Task: estimate the DFT (r2SCAN) result for a Si vacancy near the interface of HfO2/SiO2 on Si0.75Ge0.25(001) strained to Si (1.7 Å into the Si0.75Ge0.25 from interface 1, the upper (001) face of Si0.75Ge0.25 against SiO2, at a site bonded to 1 Ge + 3 Si) (remark: one site in one model; shallow levels aren't counted; a nearby site is lower; a lower state of another sort isn't counted; includes a wider rearrangement of the stack).
Answer: q (E_VBM ≤ EF ≤ E_CBM, Si0.75Ge0.25) -4 e